r2SCAN+rVV10 run on H-saturated Si(100)-(2×1) dimer surface, one H per dimer atom, reaction Si-H* + Hf(OMe)4 → Si-Hf(OMe)3* + MeOH (ligand exchange on a hydrogen-ended surface), 1.18 nm² surface cell (remark: not checked against measurements) finished: pre-reaction adsorption energy, negative when bound = -0.49 eV, overall reaction energy, from separated reactants to separated products = 0.78 eV, E(adsorbed products) − E(separated reactants), before desorption = -0.08 eV, E_des of the gaseous product = 0.85 eV
RPBE//r2SCAN+rVV10 run on amorphous SiO2 with 4.1 Si-CH3 per nm², etch step (*O)3Si(CH3) + HF(g) → (*O)3SiF + CH4(g) (HF replacing CH3), at the Si that starts bonded to O at 1.61, O at 1.64, O at 1.66 and C at 1.84 Å, whose 1.84 Å bond breaks, 1.45 nm² cell (remark: not checked against measurements; one patch of a glass that a learned potential made; one site of one small amorphous model) finished: initial-state adsorption energy Ead (negative for binding) = -0.22 eV